DFT results

Task: estimate the G0W0+BSE result for dehydroxylated pyrophyllite (Al2Si4O11) in P-1, #2 (+1.5% biaxial strain in the (001) plane).
Answer: Eb^exc of the direct-exciton ground state 1.136 eV, E_opt (first bright exciton) 5.995 eV and refractive index at 589 nm including excitonic effects 1.580

Q: What does HISS+SOC give for orthorhombic Au2HgSiS2Se2 in Fmm2, #42 (on the lattice of Ag2HgSiS2Se2)?
A: The calculated band-gap energy is 0.82 eV.

Task: estimate the hybrid DFT (HSE06) result for L11 PtCu in R-3m, #166 (+4.5% biaxial strain in the (11-20) plane, other dimensions held).
Answer: lowest optical-branch frequency at the BZ center (negative for an imaginary mode) 79.48 1/cm

Q: What does AM05 give for tetragonal NaAlSnTe4 in I-4, #82?
A: The formation enthalpy is -0.40 eV per atom.